Calculated properties

crystal  symmetry  functional  result
Na4Ga3Ge3O12(BH4)  P-43n  r2SCAN  average partial charge on sodium by Bader partitioning 0.89 e; average partial charge on gallium by Bader partitioning 1.97 e; average partial charge on germanium by Bader partitioning 2.49 e; average partial charge on hydrogen by Bader partitioning -0.65 e; average partial charge on boron by Bader partitioning 1.73 e; average partial charge on oxygen by Bader partitioning -1.34 e
Ca2Pt3Al9  C2/c  r2SCAN  average partial charge on calcium by Bader partitioning 1.27 e; average partial charge on platinum by Bader partitioning -4.60 e; average partial charge on aluminum by Bader partitioning 1.25 e
tetragonal InPS$_{4}$  P-42c  r²SCAN+rVV10  average partial charge on indium by Bader partitioning 1.39 e; average partial charge on phosphorus by Bader partitioning 1.39 e; average partial charge on sulfur by Bader partitioning -0.70 e
tetragonal W$_{2}$RuB$_{2}$  P4/mnc  r2SCAN  average partial charge on tungsten by Bader partitioning 1.02 e; average partial charge on ruthenium by Bader partitioning -0.41 e; average partial charge on boron by Bader partitioning -0.81 e
cubic Sr$_{12}$Ag$_{6}$Al  Im-3  r2SCAN  average partial charge on strontium by Bader partitioning 1.10 e; average partial charge on silver by Bader partitioning -1.55 e; average partial charge on aluminum by Bader partitioning -2.84 e
orthorhombic SrCaAg$_{3}$  Cmcm  r2SCAN  average partial charge on strontium by Bader partitioning 1.40 e; average partial charge on calcium by Bader partitioning 1.35 e; average partial charge on silver by Bader partitioning -0.92 e
FeU2Se5  C2/c  r2SCAN  average partial charge on iron by Bader partitioning 1.00 e; average partial charge on uranium by Bader partitioning 1.99 e; average partial charge on selenium by Bader partitioning -0.99 e
La4NiGa  P21/m  r2SCAN  average partial charge on lanthanum by Bader partitioning 0.87 e; average partial charge on nickel by Bader partitioning -1.72 e; average partial charge on gallium by Bader partitioning -1.76 e
monoclinic Li$_{2}$NpSnSe$_{4}$  P2/m  r2SCAN  average partial charge on lithium by Bader partitioning 0.91 e; average partial charge on neptunium by Bader partitioning 1.87 e; average partial charge on tin by Bader partitioning 0.98 e; average partial charge on selenium by Bader partitioning -1.17 e
NaSrCd2F8  Pmmm  r2SCAN  average partial charge on sodium by Bader partitioning 0.91 e; average partial charge on strontium by Bader partitioning 1.71 e; average partial charge on cadmium by Bader partitioning 1.57 e; average partial charge on fluorine by Bader partitioning -0.72 e
rhombohedral InHf$_{4}$Te$_{8}$  R-3m  r²SCAN+rVV10  average partial charge on indium by Bader partitioning 0.66 e; average partial charge on hafnium by Bader partitioning 1.77 e; average partial charge on tellurium by Bader partitioning -0.97 e
orthorhombic CaCr$_{2}$O(PO$_{4}$)$_{2}$  Pnma  r²SCAN+U  average partial charge on calcium by Bader partitioning 1.68 e; average partial charge on chromium by Bader partitioning 1.94 e; average partial charge on phosphorus by Bader partitioning 3.89 e; average partial charge on oxygen by Bader partitioning -1.48 e
C17H14Cu2I2NP  P-1  r²SCAN+rVV10  average partial charge on nitrogen by Bader partitioning -1.31 e; average partial charge on hydrogen by Bader partitioning 0.06 e; average partial charge on copper by Bader partitioning 0.38 e; average partial charge on carbon by Bader partitioning -0.07 e; average partial charge on phosphorus by Bader partitioning 1.81 e; average partial charge on iodine by Bader partitioning -0.45 e
Zr2V17  R-3m  r2SCAN  average partial charge on zirconium by Bader partitioning 1.40 e; average partial charge on vanadium by Bader partitioning -0.16 e
orthorhombic YScZn$_{10}$  Pmmm  r2SCAN  average partial charge on yttrium by Bader partitioning 1.64 e; average partial charge on scandium by Bader partitioning 1.54 e; average partial charge on zinc by Bader partitioning -0.32 e
orthorhombic K$_{3}$NaP$_{2}$O$_{7}$  C222$_{1}$  r2SCAN  average partial charge on potassium by Bader partitioning 0.87 e; average partial charge on sodium by Bader partitioning 0.88 e; average partial charge on phosphorus by Bader partitioning 3.84 e; average partial charge on oxygen by Bader partitioning -1.60 e